First-principles data

AlCHfTa in P3̄m1, #164, nitrogen incorporated on the carbon sublattice (N_C) (next to 6 Ta), 1 in 8 by SevenNet-0 (machine-learned potential) => substitution energy -0.71 eV